{"formula": "corundum-type Ga2O3", "xc": "DFT (PBE)", "unit-cell edge length a [angstrom]": 5.066, "cell length c [angstrom]": 13.64, "density ρ [g/cm^3]": 6.160, "avg. NN distance rNN [angstrom]": 1.955, "distance from gallium to the closest atom in its first coordination shell [angstrom]": 1.955, "longest center-to-vertex distance in the Ga coordination polyhedron [angstrom]": 2.108, "expt.": "a = 4.979, c = 13.429 Å (α (corundum type), 297 K, X-ray diffraction), density = 6.4762 g/cm³ (α (corundum), 297 K, X-ray density)"}
{"formula": "orthorhombic ruthenium nickel germanide (RuNiGe2)", "sg": "Pmc2_1", "xc": "DFT (r2SCAN)", "unit-cell edge length a [angstrom]": 3.161, "b-axis length [angstrom]": 6.194, "cell length c [angstrom]": 5.723, "density ρ [g/cm^3]": 9.041, "avg. NN distance rNN [angstrom]": 2.389, "distance from nickel to the closest atom in its first coordination shell [angstrom]": 2.363}
{"formula": "orthorhombic titanium tantalum cobalt silicide (TiTaCo2Si2)", "sg": "Pmn2_1", "case": "+0.5% strain applied along the [001] axis", "xc": "DFT (PBEsol)", "unit-cell edge length a [angstrom]": 3.632, "b-axis length [angstrom]": 6.106, "cell length c [angstrom]": 6.932, "density ρ [g/cm^3]": 8.703, "avg. NN distance rNN [angstrom]": 2.370, "distance from titanium to the closest atom in its first coordination shell [angstrom]": 2.581}
{"formula": "rhombohedral SnGeSeTe", "sg": "R3m", "xc": "rVV10", "unit-cell edge length a [angstrom]": 4.287, "cell length c [angstrom]": 22.07, "density ρ [g/cm^3]": 5.642, "avg. NN distance rNN [angstrom]": 2.892}
{"formula": "MoTe2", "case": "sheet, +6% uniaxial strain along a shortest lattice vector", "xc": "DFT (PBE)", "unit-cell edge length a [angstrom]": 3.697, "b-axis length [angstrom]": 6.265, "avg. NN distance rNN [angstrom]": 2.762, "z_max − z_min of the atomic positions [angstrom]": 4.113, "distance from tellurium to the closest atom in its first coordination shell [angstrom]": 2.727, "longest center-to-vertex distance in the Te coordination polyhedron [angstrom]": 2.859}
{"formula": "NaSr2SiI", "sg": "P4mm", "case": "+1% uniaxial strain along [001]", "xc": "DFT (PBEsol)", "unit-cell edge length a [angstrom]": 6.075, "cell length c [angstrom]": 5.745, "density ρ [g/cm^3]": 2.766, "avg. NN distance rNN [angstrom]": 3.027, "distance from strontium to the closest atom in its first coordination shell [angstrom]": 3.060, "longest center-to-vertex distance in the Sr coordination polyhedron [angstrom]": 3.413}
{"formula": "Hf2PtS5Se", "case": "sheet, +1% uniaxial strain in its plane, at right angles to a shortest lattice vector", "xc": "DFT (PBE)", "unit-cell edge length a [angstrom]": 3.642, "b-axis length [angstrom]": 18.44, "avg. NN distance rNN [angstrom]": 2.487, "z_max − z_min of the atomic positions [angstrom]": 3.175, "distance from platinum to the closest atom in its first coordination shell [angstrom]": 2.423, "longest center-to-vertex distance in the Pt coordination polyhedron [angstrom]": 2.553}
{"formula": "monoclinic Ti-Ni-Al compound Ti2NiAl5", "sg": "P2", "case": "at 8 gigapascals", "xc": "DFT (PBEsol)", "unit-cell edge length a [angstrom]": 4.624, "b-axis length [angstrom]": 5.443, "cell length c [angstrom]": 4.701, "density ρ [g/cm^3]": 4.252, "avg. NN distance rNN [angstrom]": 2.614, "distance from titanium to the closest atom in its first coordination shell [angstrom]": 2.590}